- ordered InP0.25As0.75 (Pm): PBEsol volume 27.5 Å³ per atom